According to HSE06, interstitial O near the interface of amorphous Hf0.5Zr0.5O2 on amorphous SiO2 (1.2 Å into the amorphous Hf0.5Zr0.5O2 from interface 1, bonded to 3 Zr at charge +1, bonded to 3 Zr at charge -2) (remark: one site in one model; the defect moves or rebonds away from this site) has a total spin magnetization in charge state +1 of 1 μ_B, a shortest bond distance from the O atom, to a neighbouring Zr, charge state +1 of 2.010 Å, an atomic charge of O in the intrinsic atomic orbital basis, charge state +1 of -0.77 e and a Hirshfeld spin population of the most spin-polarized atom, O, charge state +1 of 0.75 μ_B.

At the HSE06 level, a single Zn atom adsorbed on a suspended 2H-WS<sub>2</sub> monolayer (remark: such sites, shapes and spins missed their lab check) shows a net magnetic moment from spin at q = +1 of 1 μ_B, a Zn–S bond length to the nearest neighbor (q = +1) of 2.59 Å, a height of the Zn atom above the outermost atomic plane (q = +1) of 1.82 Å, a Bader charge on Zn (q = +1) of 0.66 e, a net magnetic moment from spin at q = 0 of 0.0 μ_B and a Zn–S bond length to the nearest neighbor (q = 0) of 4.00 Å.

According to HSE06, the C-for-Si substitution in the near-interface region of the SiO<sub>2</sub>/4H-SiC(1-100) stack (in 4H-SiC at 1.3 Å from interface 2, a (3C, 1O)-coordinated site) (remark: one site in one model) has a total spin magnetization in charge state 0 of 0.00 μ_B, a shortest bond distance from the C atom, to a neighbouring O, charge state 0 of 1.435 Å and an atomic charge of C in the intrinsic atomic orbital basis, charge state 0 of 0.28 e.

At the HSE06 level, a Ge dangling bond (backed by three Si) with added Cl near the interface of SiO2 on relaxed Si0.75Ge0.25(001) (0.6 Å into the Si0.75Ge0.25 from interface 2) (remark: one site in one model) shows a total spin magnetization in charge state 0 of 0.00 μ_B, a shortest bond distance from the Cl atom, to a neighbouring Ge, charge state 0 of 2.169 Å and an atomic charge of Cl in the intrinsic atomic orbital basis, charge state 0 of -0.28 e.

According to HSE06, an N vacancy near the Si<sub>3</sub>N<sub>4</sub>/polar-Al<sub>0.25</sub>Ga<sub>0.75</sub>N interfaces (d = 5.0 Å into a-Si<sub>3</sub>N<sub>4</sub> from the metal-polar (0001) Al<sub>0.25</sub>Ga<sub>0.75</sub>N interface (#1), 3 Si nearest neighbours) (remark: one site in one model; the carrier is trapped on other atoms nearby) has a total spin magnetization in charge state +2 of 1 μ_B, a minimum Si–Si distance across the vacancy (q = +2) of 2.26 Å and a Hirshfeld spin population of the most spin-polarized atom, N, charge state +2 of 0.68 μ_B.

According to HSE06, B_Si + H near the SiO<sub>2</sub>/Si(001) interface (model 3) (3.5 Å deep in Si, measured from interface 1) (remark: one site in one model) has a total spin magnetization in charge state -1 of 1 μ_B and a Hirshfeld spin population of the most spin-polarized atom, Si, charge state -1 of 0.47 μ_B.

At the HSE06 level, near-interfacial V_O defect with one N atom added, a-SiO<sub>2</sub> on a-InGaZnO<sub>4</sub> (at a depth of 5.6 Å in amorphous SiO<sub>2</sub> from interface 1) (remark: one site in one model) shows a total spin magnetization in charge state +2 of 1 μ_B, a shortest bond distance from the N atom, to a neighbouring O, charge state +2 of 1.413 Å, an atomic charge of N in the intrinsic atomic orbital basis, charge state +2 of -0.29 e and a Hirshfeld spin population of the most spin-polarized atom, N, charge state +2 of 0.76 μ_B.

At the HSE06 level, an O vacancy with added H and F near the interface of Al2O3 on GaN(0001) (0.8 Å into the amorphous Al2O3 from interface 1, the Ga face, (0001), of GaN against Al2O3) (remark: one site in one model) shows a total spin magnetization in charge state +1 of 1 μ_B and a Hirshfeld spin population of the most spin-polarized atom, Ga, charge state +1 of 0.41 μ_B.

At the HSE06 level, defect complex of an oxygen vacancy and an added nitrogen atom near the a-HfO<sub>2</sub>/a-SiO<sub>2</sub> heterointerface (model 2) (at a depth of 1.0 Å in amorphous HfO<sub>2</sub> from interface 1) (remark: one site in one model) shows a total spin magnetization in charge state 0 of 1 μ_B, a shortest bond distance from the N atom, to a neighbouring Hf, charge state 0 of 2.130 Å, an atomic charge of N in the intrinsic atomic orbital basis, charge state 0 of -0.66 e and a Hirshfeld spin population of the most spin-polarized atom, N, charge state 0 of 0.73 μ_B.

According to HSE06, interstitial N near the interface of SiO2 on Si3N4 (1.7 Å into the amorphous SiO2 from interface 1, bonded to 3 Si at charge +1, bonded to 2 Si at charge -3) (remark: one site in one model; the defect moves or rebonds away from this site) has a total spin magnetization in charge state 0 of 1 μ_B, a shortest bond distance from the N atom, to a neighbouring Si, charge state 0 of 1.687 Å, an atomic charge of N in the intrinsic atomic orbital basis, charge state 0 of -1.14 e and a Hirshfeld spin population of the most spin-polarized atom, O, charge state 0 of 0.57 μ_B.

According to HSE06, C on Ga's site with added H near the interface of Si3N4 on the polar faces of GaN (0.5 Å from the Si<sub>3</sub>N<sub>4</sub>/Ga-face GaN(0001) interface (interface 1), on the GaN side) (remark: one site in one model) has a total spin magnetization in charge state -1 of 1 μ_B and a Hirshfeld spin population of the most spin-polarized atom, N, charge state -1 of 0.45 μ_B.

According to HSE06, zinc substituting for hafnium near the interface of amorphous HfO<sub>2</sub> on amorphous In<sub>3</sub>GaZn<sub>2</sub>O<sub>8</sub> (0.1 Å deep in the a-In<sub>3</sub>GaZn<sub>2</sub>O<sub>8</sub> layer measured from interface 1, bonded to 6 O) (remark: one site in one model) has a total spin magnetization in charge state -1 of 1 μ_B, a shortest bond distance from the Zn atom, to a neighbouring O, charge state -1 of 1.994 Å, an atomic charge of Zn in the intrinsic atomic orbital basis, charge state -1 of 1.52 e and a Hirshfeld spin population of the most spin-polarized atom, O, charge state -1 of 0.57 μ_B.

At the HSE06 level, an O vacancy with added F near the interface of HfO<sub>2</sub>/SiO<sub>2</sub> on Si(001) (model 2) (interface 1 (SiO<sub>2</sub> on the upper Si(001) face), 0.0 Å into the Si) (remark: one site in one model) shows a total spin magnetization in charge state 0 of 1 μ_B, a shortest bond distance from the F atom, to a neighbouring Si, charge state 0 of 1.612 Å, an atomic charge of F in the intrinsic atomic orbital basis, charge state 0 of -0.54 e and a Hirshfeld spin population of the most spin-polarized atom, Si, charge state 0 of 0.46 μ_B.

At the HSE06 level, carbon substituting for oxygen together with added fluorine near the amorphous Al<sub>2</sub>O<sub>3</sub>/amorphous InGaZnO<sub>4</sub> interface (at a depth of 6.3 Å in amorphous InGaZnO<sub>4</sub> from interface 2) (remark: one site in one model; its depth differs with its charge) shows a total spin magnetization in charge state +5 of 0.00 μ_B.

At the HSE06 level, near-interfacial V_N in an amorphous Al<sub>2</sub>O<sub>3</sub>/Si<sub>3</sub>N<sub>4</sub> bilayer, both layers amorphous (3.1 Å deep in the a-Si<sub>3</sub>N<sub>4</sub> layer measured from interface 2, bonded to 3 Si) (remark: one site in one model) shows a total spin magnetization in charge state -1 of 0.00 μ_B and a minimum Si–Si distance across the vacancy (q = -1) of 2.41 Å.

According to HSE06, a Ga vacancy with added H near the interface of pseudomorphic Al0.25Ga0.75N on GaN(0001) (4.2 Å into the Al0.25Ga0.75N from interface 1, the Ga face, (0001), of GaN against Al0.25Ga0.75N) (remark: one site in one model) has a total spin magnetization in charge state -1 of 1 μ_B, a shortest bond distance from the H atom, to a neighbouring N, charge state -1 of 1.027 Å, an atomic charge of H in the intrinsic atomic orbital basis, charge state -1 of 0.32 e and a Hirshfeld spin population of the most spin-polarized atom, N, charge state -1 of 0.73 μ_B.

According to HSE06, Si_db + S (site back-bonded to three Si) near the interface of a HfO<sub>2</sub> film on a Si(001) substrate (interface 1 (HfO<sub>2</sub> on the upper Si(001) face), 0.6 Å into the Si) (remark: one site in one model; the passivant also bonds to other atoms) has a total spin magnetization in charge state +1 of 0.00 μ_B, a shortest bond distance from the S atom, to a neighbouring Si, charge state +1 of 2.139 Å and an atomic charge of S in the intrinsic atomic orbital basis, charge state +1 of -0.37 e.

At the HSE06 level, an O interstitial near the HfO<sub>2</sub>/GaN(0001) interface (3.3 Å into the GaN from interface 1, the Ga face, (0001), of GaN against HfO2, bonded to 4 Ga at charge +2, bonded to 2 Ga + 1 N at charge 0) (remark: one site in one model) shows a total spin magnetization in charge state 0 of 0.00 μ_B, a shortest bond distance from the O atom, to a neighbouring N, charge state 0 of 1.434 Å and an atomic charge of O in the intrinsic atomic orbital basis, charge state 0 of -0.50 e.

According to HSE06, an As dangling bond (backed by two Ga) with added F near the interface of Al2O3 on As-terminated GaAs(001) (interface 1 (Al<sub>2</sub>O<sub>3</sub> on the upper As-terminated GaAs(001) face), 0.7 Å into the GaAs) (remark: one site in one model; the passivant doesn't stay bonded at the defect; the defect moves or rebonds away from this site) has a total spin magnetization in charge state 0 of 0.00 μ_B, a shortest bond distance from the F atom, to a neighbouring Al, charge state 0 of 1.722 Å and an atomic charge of F in the intrinsic atomic orbital basis, charge state 0 of -0.60 e.

At the HSE06 level, an O-vacancy defect with NH added, near the a-La<sub>2</sub>O<sub>3</sub>/a-SiO<sub>2</sub> heterointerface (at a depth of 1.8 Å in amorphous La<sub>2</sub>O<sub>3</sub> from interface 1) (remark: one site in one model) shows a total spin magnetization in charge state -1 of 1 μ_B and a Hirshfeld spin population of the most spin-polarized atom, La, charge state -1 of 0.17 μ_B.

According to HSE06, O_i point defect near the interface of a-Al<sub>2</sub>O<sub>3</sub> on a-InGa<sub>3</sub>Zn<sub>2</sub>O<sub>8</sub> (d = 0.2 Å from interface 1 (a-Al<sub>2</sub>O<sub>3</sub> side), Ga_1O_1 neighbour shell at q = +1, Ga_2Zn_1 at q = -2) (remark: one site in one model) has a total spin magnetization in charge state 0 of 0.00 μ_B, a d(O–O), shortest bond of the O atom, q = 0 of 1.453 Å and an atomic charge of O in the intrinsic atomic orbital basis, charge state 0 of -0.45 e.

At the HSE06 level, As on Ga's site with added H near the interface of Al2O3 on As-terminated In0.5Ga0.5As(001) (interface 1 (Al<sub>2</sub>O<sub>3</sub> on the upper As-terminated In<sub>0.5</sub>Ga<sub>0.5</sub>As(001) face), 2.3 Å into the In<sub>0.5</sub>Ga<sub>0.5</sub>As) (remark: one site in one model) shows a total spin magnetization in charge state +1 of 0.00 μ_B.

At the HSE06 level, dangling bond on a C atom bonded to three C, near the interface of SiO<sub>2</sub> on diamond(111) (0.9 Å into the diamond from interface 2) (remark: one site in one model) shows a total spin magnetization in charge state +1 of 0.00 μ_B, a d(C–C), shortest bond of the C atom, q = +1 of 1.459 Å and an atomic charge of C in the intrinsic atomic orbital basis, charge state +1 of 0.27 e.